First-principles data

ZrMoN<sub>2</sub> [P-6m2], oxygen on the nitrogen site (ON), 1 of 18 replaced / DFT-PBEsol / substitution energy: -1.2 eV
Rh2CoCu3Ni2 [Fmm2] / DFT-PBEsol (remark: doubtful: it includes the strain energy of another functional's geometry) / energy of formation: 0.1 eV/atom
Ga2SeS [P-3m1], sheet, 1 layer / r²SCAN+D3(BJ) / computed band gap: 2.7 eV
FeNiB<sub>2</sub>, (010) film, thickness ≈ 9 Å, indices referred to the ordered cell, Co substituted for the outermost Fe / DFT-PBE / computed band gap: 0.0 eV
NbC [P6<sub>3</sub>/mmc], (11-20) face, 7.8 Å thick / DFT-PBEsol / mean distance to the nearest neighbour: 2.139 Å / distance between the film's outermost nuclei: 6.194 Å / shortest distance between two atoms: 2.085 Å
YCuOTe [P3m1], (11-20) surface, 4.0 Å film / DFT-PBE / ionization energy: 4.5 eV
trigonal Te, (10-11) face, 5.3 Å thick / revPBE (remark: doubtful: it includes the strain energy of another functional's geometry) / surface energy: 0.1 J/m2
Os<sub>4</sub>Cd<sub>3</sub>Si<sub>3</sub> [C2/m], (100) face, 14.0 Å thick / DFT-r2SCAN / mean distance to the nearest neighbour: 2.509 Å / distance between the film's outermost nuclei: 12.57 Å / shortest distance between two atoms: 2.354 Å